DFT results

Na$_{5}$SrCl$_{7}$ [No. 63]
functional: DFT (r2SCAN)
calculated least direct gap: 5.90 eV

FePd2Zn [P4/mmm]
functional: DFT (r2SCAN)
field gradient Vzz (Fe): 3.76 ×10²¹ V/m²
field gradient's asymmetry (Fe): 0.00
field gradient Vzz (Pd): 4.69 ×10²¹ V/m²
field gradient's asymmetry (Pd): 0.00
quadrupole coupling size (Pd): 74.9 MHz
highest NQR line (Pd): 22.5 MHz

SrInAlS$_{4}$ [No. 63]
functional: r²SCAN + spin-orbit coupling
valence spin splitting: 0.00 meV
valence spin splitting coefficient α: 0.00 eV Å
conduction spin splitting: 0.00 meV
conduction spin splitting coefficient α: 0.00 eV Å

Li2Ti2NiPdGa2 [P-4m2]
functional: DFT (r2SCAN)
mean Bader charge (Li): 0.82 e
mean Bader charge (Ti): 1.28 e
mean Bader charge (Ni): -1.37 e
mean Bader charge (Pd): -1.75 e
mean Bader charge (Ga): -0.55 e

KCrV$_{2}$O$_{7}$ [No. 13]
functional: r²SCAN+U shifted to the HSE06 gap
refractive index at long wavelengths: 2.15
electronic permittivity: 4.61
refractive index at 589 nm: 2.23
birefringence at long wavelengths: 0.188
birefringence at 589 nm: 0.218
Abbe number: 18

CaPd$_{12}$Sn$_{3}$ [No. 123]
functional: DFT (r2SCAN)
mean interband ε2 from 800 to 2500 nm: 46

La$_{2}$MgZn$_{4}$Ge$_{3}$ [No. 115]
functional: DFT (r2SCAN)
nearest neighbours (Zn–Ge): 2.47 Å
nearest neighbours (Mg–Zn): 2.63 Å
nearest neighbours (La–Ge): 3.26 Å

Fr$_{2}$KInF$_{6}$ [No. 225]
functional: r²SCAN shifted to the HSE06 gap + spin-orbit coupling
onset of direct absorption at 10 per μm: 8.19 eV
direct absorption at 589 nm: 0.00 per μm
efficiency of an ideal solar cell 0.5 μm thick by direct absorption: 0.0 %

Li2CaSnBr6 [R3]
functional: r²SCAN+rVV10
energy of formation: -1.6 eV/atom

RbPuBrCl$_{3}$ [No. 12]
functional: r²SCAN+rVV10
calculated band gap: 0.9 eV

Y5PtCu4 [P4/mmm]
functional: DFT (r2SCAN)
mean Bader basin volume (Y): 16.2 Å³
mean Bader basin volume (Pt): 28.7 Å³
mean Bader basin volume (Cu): 24.7 Å³

FeAl$_{2}$Se$_{3}$S [No. 1]
functional: hybrid DFT (HSE06)
calculated band gap: 2.9 eV

Ta$_{4}$Nb$_{2}$C$_{5}$ [No. 12]
functional: DFT (r2SCAN)
colour CIELAB (L*): 81
colour CIELAB (a*): -1
colour CIELAB (b*): 6
colour CIELAB (C*): 6

Ta$_{4}$WSe$_{10}$ [No. 8]
functional: hybrid DFT (HSE06)
calculated band gap: 0.0 eV

C5H9N5S [P21/c]
functional: r²SCAN+rVV10
electron density of states mass: 2.6 m_e
effective density of conduction states at 300 K: 1.1e+20 per cm³
distance to the next conduction band: 0.00 eV
hole mass: 5.3 m_e
hole density of states mass: 8.4 m_e
effective density of valence states at 300 K: 6.1e+20 per cm³

MgGa$_{2}$Ge$_{2}$ [No. 164]
functional: DFT (r2SCAN)
energy of formation: 0.0 eV/atom